Computed values

[r²SCAN] Hf5MoN6 (space group C2/m): N(EF) with SOC = 0.37 per eV per atom